Calculated properties

| Compound | Space group | Functional | Result |
|---|---|---|---|
| ordered CdSe0.8S0.2 | P3m1 | r2SCAN with spin-orbit coupling | VBM spin splitting (r2SCAN) 0.000 meV; r2SCAN k-linear spin-splitting coefficient at the VBM 0.00 eV Å; proportion of Rashba-type spin texture at the VB edge calculated with r²SCAN 0.00 %; r2SCAN spin splitting at the conduction band minimum 0.000 meV; linear-in-k spin-splitting parameter of the conduction band edge from r²SCAN 0.06 eV Å |
| LuBi24Ga7O48 | Cm | r2SCAN with spin-orbit coupling | VBM spin splitting (r2SCAN) 0.000 meV; r2SCAN k-linear spin-splitting coefficient at the VBM 0.04 eV Å; proportion of Rashba-type spin texture at the VB edge calculated with r²SCAN 0.00 %; r2SCAN spin splitting at the conduction band minimum 152 meV; linear-in-k spin-splitting parameter of the conduction band edge from r²SCAN 0.83 eV Å |
| CuAlTeS | Cc | r2SCAN with spin-orbit coupling | VBM spin splitting (r2SCAN) 0.000 meV; r2SCAN k-linear spin-splitting coefficient at the VBM 0.19 eV Å; proportion of Rashba-type spin texture at the VB edge calculated with r²SCAN 55 %; single-axis spin fraction at the valence band edge in r²SCAN 61 %; r²SCAN-calculated overall uniaxial share of spin polarisation at the valence band edge 61 % |
| Cu2MgSiSe4 | Pmn21 | r2SCAN with spin-orbit coupling | VBM spin splitting (r2SCAN) 0.000 meV; r2SCAN k-linear spin-splitting coefficient at the VBM 0.02 eV Å; proportion of Rashba-type spin texture at the VB edge calculated with r²SCAN 0.00 %; r2SCAN spin splitting at the conduction band minimum 0.000 meV; linear-in-k spin-splitting parameter of the conduction band edge from r²SCAN 0.02 eV Å |
| In7Te10 | R32 | r2SCAN with spin-orbit coupling | VBM spin splitting (r2SCAN) 9 meV; r2SCAN k-linear spin-splitting coefficient at the VBM 0.18 eV Å; proportion of Rashba-type spin texture at the VB edge calculated with r²SCAN 0.00 %; single-axis spin fraction at the valence band edge in r²SCAN 36 %; r²SCAN-calculated overall uniaxial share of spin polarisation at the valence band edge 36 % |
| ordered PbBr0.5Cl1.5 | C2/m | r2SCAN with spin-orbit coupling | VBM spin splitting (r2SCAN) 0.000 meV; r2SCAN k-linear spin-splitting coefficient at the VBM 0.00 eV Å; proportion of Rashba-type spin texture at the VB edge calculated with r²SCAN 0.00 %; r2SCAN spin splitting at the conduction band minimum 0.000 meV; linear-in-k spin-splitting parameter of the conduction band edge from r²SCAN 0.00 eV Å |
| AgMg2AlSe4 | Pmn21 | r2SCAN with spin-orbit coupling | VBM spin splitting (r2SCAN) 0.000 meV; r2SCAN k-linear spin-splitting coefficient at the VBM 0.07 eV Å; proportion of Rashba-type spin texture at the VB edge calculated with r²SCAN 20 %; single-axis spin fraction at the valence band edge in r²SCAN 90 %; r²SCAN-calculated overall uniaxial share of spin polarisation at the valence band edge 84 % |
| ordered Cd0.8Zn0.2Te | R3m | r2SCAN with spin-orbit coupling | VBM spin splitting (r2SCAN) 0.000 meV; r2SCAN k-linear spin-splitting coefficient at the VBM 0.03 eV Å; proportion of Rashba-type spin texture at the VB edge calculated with r²SCAN 0.00 %; r2SCAN spin splitting at the conduction band minimum 0.000 meV; linear-in-k spin-splitting parameter of the conduction band edge from r²SCAN 0.13 eV Å |